Calculated properties

[HSE06 ΔSCF on r²SCAN+rVV10 geometries] HfO2(001) (monoclinic, clean surface), C atom (in C6H16NSi; bonded to H, N and 2 C; one of 2 alike) of reacted SiH3(NiPr2) (split into C6H16NSi (on Hf and O) and H (on Hf)), coverage 0.95 per nm² (remark: not checked against measurements; the surface is metastable, as it has a lower form; other products may be lower): core-level C 1s binding-energy shift (relative to C bonded to H, N and 2 C in gaseous SiH3(NiPr2)) = -0.08 eV
[PBEsol ΔSCF on HSE06 geometries] SiO2 on (11-20)-oriented SiC (4H polytype), C atom (bonded to 3 Si at 1.77 to 1.79 Å; 2.2 Å from the defect's centre; 0.7 Å into the 4H-SiC from the interface) at a Si vacancy with added 2 H (charge -2; 2.2 Å into the 4H-SiC from the interface) in a stack (remark: atoms' shifts narrowly missed their lab check; one small model of the interface): C 1s core-level shift relative to the mean binding energy inside defect-free 4H-SiC = -2.40 eV, initial-state component of the C 1s binding-energy shift, referenced to the average peak position inside pristine 4H-SiC = -2.55 eV, core-hole screening component of the carbon 1s XPS shift from the mean peak position inside the 4H-SiC without the defect = 0.15 eV
[r²SCAN ΔSCF on r²SCAN+rVV10 geometries] α-cristobalite SiO2(101) with 4.9 single silanols per nm², C atom (in C6H17HfN2S; bonded to 3 H and C; one of 2 alike) of the adsorbed product of the step O-Hf(NEtMe)3* + H2S → O-Hf(NEtMe)2(SH)* + HNEtMe (earlier: Hf(NEtMe)4 binds at O-H and loses NEtMe as HNEtMe), coverage 0.61 per nm² (remark: not checked against measurements; the product may have lower forms): C 1s binding energy shift relative to C bonded to 3 H and one C in gas-phase Hf(NEtMe)4 = -0.41 eV, ΔE_i of the C 1s level w.r.t. C bonded to 3 H and C in gaseous Hf(NEtMe)4 = 0.20 eV, ΔE_FS for C 1s relative to C bonded to 3 H and C in gaseous Hf(NEtMe)4 = -0.61 eV
[r²SCAN ΔSCF] α-Al2O3, C at the O position adjacent to Si at the Al position, charge -3, atom: C with 1 Si at 1.70 Å and 3 Al at 1.88 to 1.96 Å, part of the defect (remark: such values missed their lab check; less sure, as charge may have moved towards the hole): ΔE_B(C 1s) relative to C_Al (q = +1) = -13.67 eV, final-state contribution to the C 1s core-level shift relative to C on the Al site in charge state +1 = -0.72 eV
[r²SCAN ΔSCF on r²SCAN+rVV10 geometries] clean β-Si3N4(0001) slab, C atom (bonded to 3 H and N; C-N 1.49 Å) of intact adsorbed Hf(NEtMe)4, coverage 0.67 per nm² (remark: not checked against measurements; the surface is metastable, as it has a lower form; partly dissociated, with a bond stretched by over 18%): core-level shift of C 1s, referenced to C bonded to 3 H and N in isolated Hf(NEtMe)4, mean of 4 such atoms = -0.36 eV, initial state contribution to the C 1s XPS shift relative to C bonded to 3 H and N in Hf(NEtMe)4 vapour, mean of 4 such atoms = 0.71 eV, C 1s core-level shift, final-state (screening) term, referenced to the average over 4 C bound to 3 H and N in gaseous TEMAH = -1.07 eV
[r²SCAN ΔSCF on r²SCAN+rVV10 geometries] Ru(0001) with one hcp-bound O atom per four top-layer Ru atoms (2×2 periodicity), C atom (bonded to 3 H and Si; one of 3 alike) of intact adsorbed trimethyl(pyrrolidino)silane, coverage 0.99 per nm² (remark: not checked against measurements; the hole is probably overscreened in this small cell; a charge-transfer final state, so the main line may lie higher): core-level C 1s binding-energy shift (relative to C bonded to 3 H and Si in gaseous SiMe3(NC4H8), after adding the adsorbate-free surface's work function) = 0.35 eV